gaseous StBu, name: tert-butanethiyl radical; ωB97M-V//ωB97X-D3(BJ); change in the cation's energy on relaxing from the neutral's geometry (the cation is rearranged) -2.49 eV; change in the anion's energy on relaxing from the neutral's geometry -0.06 eV
gaseous MnCl2, name: manganese dichloride; ωB97M-V//ωB97X-D3(BJ) (remark: spin-contaminated); change in the cation's energy on relaxing from the neutral's geometry -0.33 eV
gaseous SiH3(OSiMe3), name: (trimethylsiloxy)silane; ωB97M-V//ωB97X-D3(BJ); change in the cation's energy on relaxing from the neutral's geometry -0.83 eV
gaseous TiOI, name: iodooxotitanium; ωB97M-V//ωB97X-D3(BJ); change in the cation's energy on relaxing from the neutral's geometry -0.55 eV
gaseous In(dmp), name: (3-dimethylaminopropyl)indium; ωB97M-V//ωB97X-D3(BJ); change in the cation's energy on relaxing from the neutral's geometry -0.21 eV
gaseous AsH2(SiH3), name: (silyl)arsine; ωB97M-V//ωB97X-D3(BJ); change in the cation's energy on relaxing from the neutral's geometry -0.82 eV
gaseous 1,3,5-C6H3F3, name: 1,3,5-trifluorobenzene; ωB97M-V//ωB97X-D3(BJ); change in the cation's energy on relaxing from the neutral's geometry -0.27 eV
gaseous Te(SiH3)2, name: bis(silyl)tellurium; ωB97M-V//ωB97X-D3(BJ); change in the cation's energy on relaxing from the neutral's geometry -0.29 eV